{"formula": "Al2O3(01−12) (corundum structure)/Ir(111) interface", "xc": "r2SCAN+rVV10 with HSE06 band edges", "electron barrier height [eV]": 4.56}
{"formula": "ScFe2Si2", "sg": "#57", "xc": "DFT-r2SCAN", "heat of formation [eV atom⁻¹]": -0.6}